When cubic VAu3Te4 (space group P-43m) (same cell size and shape as Ag3VTe4) is calculated with DFT (r2SCAN), the average nearest-neighbor distance ⟨d_NN⟩ is 2.666 Å and the average nearest-neighbor distance at the 4-coordinate Au site is 2.729 Å.
We ran DD-r²SCANH on rhombohedral KF3 (space group R-3m) and found that its computed lowest direct band-gap energy E_dir is 6.958 eV.